Within r²SCAN, AgLa₃GeS₇ [P6₃, hexagonal] is found to have an elastic stiffness C11 of 108 GPa, an elastic stiffness C12 of 37.0 GPa, an elastic stiffness C13 of 47.2 GPa, an elastic stiffness C33 of 109 GPa and an elastic stiffness C44 of 33.8 GPa. Within r²SCAN, CuGa5S8 [P-42m] is found to have an elastic stiffness C11 of 81.9 GPa, an elastic stiffness C12 of 47.9 GPa, an elastic stiffness C13 of 35.4 GPa, an elastic stiffness C33 of 76.6 GPa, an elastic stiffness C44 of 39.8 GPa and an elastic stiffness C66 of 55.3 GPa.